Computed values

hexagonal HfAuZn (space group P6_3/mmc, hexagonal) was studied in phonons alone in PBEsol, at 300 K, where its mean free path of electrons at 300 K equals 5.2 nm.
Within phonons alone in PBEsol, at 300 K, Re2Be (space group P63/mmc) is found to have a mean free path of electrons at 300 K of 7.7 nm.
hexagonal Zr6OsSb2 (space group P-62m, hexagonal) was studied in phonons alone in r²SCAN, at 300 K, where its mean free path of electrons at 300 K equals 1.4 nm.
tetragonal Co2NiBe5 (space group P4/mmm, tetragonal) was studied in phonons alone in PBEsol, at 300 K, where its mean free path of electrons at 300 K equals 10.4 nm.